According to r2SCAN meta-GGA, Ni2TaAl in Fm-3m (remark: not checked against measurements; the lattice has imaginary phonons at 295 K in one or more functionals) has a product ρλ of resistivity and mean free path (constant mean free path) of 12.0 ×10⁻¹⁶ Ω m². According to r2SCAN + SOC, TaIr in Pmma (r2SCAN structure, axes b < c < a) has a product ρλ of resistivity and mean free path (constant mean free path, along a) of 14.8 ×10⁻¹⁶ Ω m², a product ρλ of resistivity and mean free path (constant mean free path, along b) of 6.45 ×10⁻¹⁶ Ω m², a product ρλ of resistivity and mean free path (constant mean free path, along c) of 10.6 ×10⁻¹⁶ Ω m² and a product ρλ of resistivity and mean free path (constant mean free path, from the conductivity's mean over directions) of 9.45 ×10⁻¹⁶ Ω m². At the r2SCAN + SOC level, beta1-NiZn in P4/mmm (remark: not checked against measurements) shows a product ρλ of resistivity and mean free path (constant mean free path, along a) of 13.6 ×10⁻¹⁶ Ω m², a product ρλ of resistivity and mean free path (constant mean free path, along c) of 6.32 ×10⁻¹⁶ Ω m² and a product ρλ of resistivity and mean free path (constant mean free path, averaged over directions) of 9.83 ×10⁻¹⁶ Ω m². At the r2SCAN meta-GGA level, Mn5Si3-type Zr5Si3 (r2SCAN structure) shows a product ρλ of resistivity and mean free path (constant mean free path, along a) of 32.3 ×10⁻¹⁶ Ω m², a product ρλ of resistivity and mean free path (constant mean free path, along c) of 18.7 ×10⁻¹⁶ Ω m² and a product ρλ of resistivity and mean free path (constant mean free path, from the conductivity's mean over directions) of 26.0 ×10⁻¹⁶ Ω m². At the HSE06 hybrid DFT level, La3Sn5 in Cmcm (r2SCAN structure, axes b < a < c) shows a product ρλ of resistivity and mean free path (constant mean free path, along a) of 31.2 ×10⁻¹⁶ Ω m², a product ρλ of resistivity and mean free path (constant mean free path, along b) of 31.8 ×10⁻¹⁶ Ω m², a product ρλ of resistivity and mean free path (constant mean free path, along c) of 22.5 ×10⁻¹⁶ Ω m² and a product ρλ of resistivity and mean free path (constant mean free path, from the conductivity's mean over directions) of 27.8 ×10⁻¹⁶ Ω m². At the HSE06 hybrid DFT level, YPtP in P-6m2 (r2SCAN structure) shows a product ρλ of resistivity and mean free path (constant mean free path, along a) of 19.5 ×10⁻¹⁶ Ω m², a product ρλ of resistivity and mean free path (constant mean free path, along c) of 16.7 ×10⁻¹⁶ Ω m² and a product ρλ of resistivity and mean free path (constant mean free path, from the conductivity's mean over directions) of 18.4 ×10⁻¹⁶ Ω m². According to LAK, MgCu2-type SrAl2 in Fd-3m (r2SCAN structure) has a product ρλ of resistivity and mean free path (constant mean free path) of 13.3 ×10⁻¹⁶ Ω m². According to GGA-PBEsol, β′-AgCd (r2SCAN structure) (remark: the lattice has imaginary phonons at 295 K in one or more functionals) has a product ρλ of resistivity and mean free path (constant mean free path) of 9.06 ×10⁻¹⁶ Ω m². According to r2SCAN meta-GGA, NiSi in Pmmn (with the a axis shorter than b) (remark: not checked against measurements) has a product ρλ of resistivity and mean free path (constant mean free path, along a) of 14.4 ×10⁻¹⁶ Ω m², a product ρλ of resistivity and mean free path (constant mean free path, along b) of 16.0 ×10⁻¹⁶ Ω m², a product ρλ of resistivity and mean free path (constant mean free path, along c) of 11.1 ×10⁻¹⁶ Ω m² and a product ρλ of resistivity and mean free path (constant mean free path, averaged over directions) of 13.5 ×10⁻¹⁶ Ω m². According to LAK, LaI2 in I4/mmm (r2SCAN structure) (remark: without dispersion, so weakly bound layers or chains may lie too far apart) has a product ρλ of resistivity and mean free path (constant mean free path, along a) of 28.1 ×10⁻¹⁶ Ω m², a product ρλ of resistivity and mean free path (constant mean free path, along c) of 973 ×10⁻¹⁶ Ω m² and a product ρλ of resistivity and mean free path (constant mean free path, from the conductivity's mean over directions) of 41.5 ×10⁻¹⁶ Ω m². According to HSE06 hybrid DFT, cubic Laves phase Al2Lu in Fd-3m (remark: not checked against measurements) has a product ρλ of resistivity and mean free path (constant mean free path) of 14.4 ×10⁻¹⁶ Ω m². At the r2SCAN + SOC level, Ni2Zn3Ge in Fd-3m (r2SCAN structure) shows a product ρλ of resistivity and mean free path (constant mean free path) of 13.2 ×10⁻¹⁶ Ω m². At the GGA-PBEsol level, Heusler LuCu2In (r2SCAN structure) shows a product ρλ of resistivity and mean free path (constant mean free path) of 13.3 ×10⁻¹⁶ Ω m². According to GGA-PBEsol, hexagonal PtPb (r2SCAN structure) has a product ρλ of resistivity and mean free path (constant mean free path, along a) of 8.74 ×10⁻¹⁶ Ω m², a product ρλ of resistivity and mean free path (constant mean free path, along c) of 14.5 ×10⁻¹⁶ Ω m² and a product ρλ of resistivity and mean free path (constant mean free path, from the conductivity's mean over directions) of 10.1 ×10⁻¹⁶ Ω m². At the GGA-PBEsol level, alpha-MgPd3 in I4/mmm (r2SCAN structure) shows a product ρλ of resistivity and mean free path (constant mean free path, along a) of 10.5 ×10⁻¹⁶ Ω m², a product ρλ of resistivity and mean free path (constant mean free path, along c) of 20.7 ×10⁻¹⁶ Ω m² and a product ρλ of resistivity and mean free path (constant mean free path, from the conductivity's mean over directions) of 12.6 ×10⁻¹⁶ Ω m². According to r2SCAN meta-GGA, Pd5TlP in P4/mmm (r2SCAN structure) has a product ρλ of resistivity and mean free path (constant mean free path, along a) of 40.4 ×10⁻¹⁶ Ω m², a product ρλ of resistivity and mean free path (constant mean free path, along c) of 23.4 ×10⁻¹⁶ Ω m² and a product ρλ of resistivity and mean free path (constant mean free path, from the conductivity's mean over directions) of 32.5 ×10⁻¹⁶ Ω m². According to r2SCAN + SOC, Y5Pt3 in P63/mcm (r2SCAN structure) has a product ρλ of resistivity and mean free path (constant mean free path, along a) of 40.1 ×10⁻¹⁶ Ω m², a product ρλ of resistivity and mean free path (constant mean free path, along c) of 14.4 ×10⁻¹⁶ Ω m² and a product ρλ of resistivity and mean free path (constant mean free path, from the conductivity's mean over directions) of 25.2 ×10⁻¹⁶ Ω m². According to LAK, ReAl12 in Im-3 (r2SCAN structure) has a product ρλ of resistivity and mean free path (constant mean free path) of 23.8 ×10⁻¹⁶ Ω m². According to r2SCAN meta-GGA, BaCd2 in Imma (r2SCAN structure, axes a < b < c) has a product ρλ of resistivity and mean free path (constant mean free path, along a) of 25.6 ×10⁻¹⁶ Ω m², a product ρλ of resistivity and mean free path (constant mean free path, along b) of 32.8 ×10⁻¹⁶ Ω m², a product ρλ of resistivity and mean free path (constant mean free path, along c) of 31.9 ×10⁻¹⁶ Ω m² and a product ρλ of resistivity and mean free path (constant mean free path, from the conductivity's mean over directions) of 29.7 ×10⁻¹⁶ Ω m². According to GGA-PBEsol, BaRu3Sn6 in Cmcm (r2SCAN structure, axes c < a < b) has a product ρλ of resistivity and mean free path (constant mean free path, along a) of 38.1 ×10⁻¹⁶ Ω m², a product ρλ of resistivity and mean free path (constant mean free path, along b) of 260 ×10⁻¹⁶ Ω m², a product ρλ of resistivity and mean free path (constant mean free path, along c) of 18.1 ×10⁻¹⁶ Ω m² and a product ρλ of resistivity and mean free path (constant mean free path, from the conductivity's mean over directions) of 35.2 ×10⁻¹⁶ Ω m². According to r2SCAN + SOC, A15 Mo3Al (remark: not checked against measurements) has a product ρλ of resistivity and mean free path (constant mean free path) of 14.5 ×10⁻¹⁶ Ω m². At the r2SCAN + SOC level, Ca2Rh5B4 in Fmmm (r2SCAN structure, axes a < b < c) shows a product ρλ of resistivity and mean free path (constant mean free path, along a) of 18.2 ×10⁻¹⁶ Ω m², a product ρλ of resistivity and mean free path (constant mean free path, along b) of 20.7 ×10⁻¹⁶ Ω m², a product ρλ of resistivity and mean free path (constant mean free path, along c) of 16.8 ×10⁻¹⁶ Ω m² and a product ρλ of resistivity and mean free path (constant mean free path, from the conductivity's mean over directions) of 18.5 ×10⁻¹⁶ Ω m². At the HSE06 hybrid DFT level, Ni5Ga3Sn2 in Cmcm (r2SCAN structure, axes a < c < b) shows a product ρλ of resistivity and mean free path (constant mean free path, along a) of 8.89 ×10⁻¹⁶ Ω m², a product ρλ of resistivity and mean free path (constant mean free path, along b) of 14.5 ×10⁻¹⁶ Ω m², a product ρλ of resistivity and mean free path (constant mean free path, along c) of 17.3 ×10⁻¹⁶ Ω m² and a product ρλ of resistivity and mean free path (constant mean free path, from the conductivity's mean over directions) of 12.5 ×10⁻¹⁶ Ω m². According to RPBE, body-centered cubic Li (remark: not checked against measurements) has a product ρλ of resistivity and mean free path (constant mean free path) of 9.67 ×10⁻¹⁶ Ω m².